First-principles data

crystal & symmetry & system & theory & remark & result \\
\hline
L11 CuPt & - & - & TASK & - & N(E) within ~0.4 eV of EF 0.446 states/eV per atom \\
Cs2InCrI2Cl4 & I4/mmm & - & PBEsol & doubtful & electron effective mass 0.20 m₀ \\
V5O12 & P1 & Ti substituting for V (site 5 of 5), 10% Ti & r²SCAN+D3(BJ)-ATM & - & computed widest band gap in the vicinity of the Fermi level 1.594 eV; computed E_LUMO − E_HOMO 0.541 eV \\
chalcopyrite SnCdP₂ & - & Pb dopant on a Cd site (Pb_Cd), 1/8 substitution & HSE06 & - & computed E_LUMO − E_HOMO 0.000 eV \\
WTaB & P4/mbm & - & r2SCAN & - & volume 12.9 Å^3/atom \\
Zr₈N₂O & C2/m & neutral missing Zr atom (v_Zr) (3-fold site), 33-site supercell & r²SCAN+SOC & - & N(E) within ~0.4 eV of EF 0.653 states/eV per atom \\
hexagonal WSi2 & P6222 & Al substituting for Si, 1 in 18 & r2SCAN & - & ΔE_sub -0.45 eV \\
AlGa₆AsSb₆ & Imm2 & neutral interstitial Al (Alᵢ), 28-atom cell, μi = μi(pure element) & MS-PBEl & doubtful: it includes the strain energy of another functional's geometry & defect formation enthalpy ΔHf 2.23 eV \\
cinnabar-type HgO & - & Ta dopant on a Hg site (Ta_Hg), doped with 16.7% tantalum & r²SCAN+rVV10 & - & computed E_LUMO − E_HOMO 0.000 eV \\
Sb₃Te₂ & R-3m & (11-20) slab, d_slab = 10.5 Å & PBEsol & - & electron work function 4.58 eV \\
CsI₄ & P2₁/c & (001) slab, d_slab = 5.1 Å & r2SCAN & - & E_vac − E_CBM 3.79 eV \\
B₂NP & Pmc2₁ & (110) slab, d_slab = 7.5 Å & PBEsol & - & ionization potential (IP) 5.19 eV \\